orthorhombic Cu2SiS3 in Fdd2, #43, (010)-oriented surface, film thickness 11.0 Å; HSE06; calculated energy band gap: 2.09 eV [experiment: bulk Cu2SiS3 (phase not stated): band gap 2.56 eV]
orthorhombic YNiIn2 in Cmcm, #63, (001)-oriented surface, film thickness 7.3 Å; LDA; calculated energy band gap: 0.00 eV
orthorhombic CuFeCoGe2 in Pmma, #51; HSE06; calculated energy band gap: 0.00 eV
monoclinic Ta5Cr in C2/m, #12, (100)-oriented surface, film thickness 9.7 Å; PBEsol; calculated energy band gap: 0.00 eV